Computed values

DD-RSH-CAM run on zinc-blende InAs (space group F-43m), Zr atom occupying an In lattice site (Zr_In) finished: nearest-neighbor Zr-As distance (charge state +1) = 2.60 Å, displacement of Zr from the lattice site in charge state +1 = 0.11 Å
HSE06 run on CuAu-ordered GaAlAs2 (space group P-4m2), Zr on Ga's site, an ordered alloy finished: nearest-neighbor Zr-As distance (charge state +1) = 2.58 Å, displacement of Zr from the lattice site in charge state +1 = 0.04 Å, nearest-neighbor Zr-As distance (charge state 0) = 2.59 Å, displacement of Zr from the lattice site in charge state 0 = 0.03 Å